Calculated properties

Compound & Space group & Theory & Relative volume change on filling with magnesium [%] & Average magnesium insertion voltage [V] & Mean binding energy of magnesium atoms in the host's interstices [eV] & Energy of the Mg-filled structure relative to competing phases [meV atom⁻¹] \\
\hline
rhombohedral CrTi$_{3}$Se$_{6}$S$_{2}$ & No. 166 & r2SCAN+rVV10 & 6.4 & 1.31 & 2.62 & 55 \\